First-principles data

substrate-free ZrO2 film with a thickness of 6 cation layers, cut parallel to the (111) plane of the polar Pca21 crystal, P along c, 1 × (+OH⁻ positive face, +H⁺ negative face), 2 La-for-Zr substitution and 1 V_O per 46 Å² surface cell, dopants in the first cation layer at the P-head face by r2SCAN+rVV10 (remark: not checked against measurements) -> mean La ECoN 6.1, average La bond length 2.409 Å, average Bader charge of La 2.15 e, shortest La–La distance 3.64 Å, d_min(La–V_O) 1.58 Å, average change in host bond vectors far from the dopant sites 0.01 Å
freestanding (110)-oriented rutile TiO2 (P42/mnm) film 6 cation layers thick, bare 2×1 supercell of 38 Å² with 1 La substituting for Ti and 1 interstitial H, dopants in the surface cation layer by r2SCAN+rVV10 (remark: not checked against measurements) -> mean La ECoN 4.4, average La bond length 2.294 Å, average Bader charge of La 2.13 e, shortest interatomic distance between La and H 3.06 Å, average change in host bond vectors far from the dopant sites 0.01 Å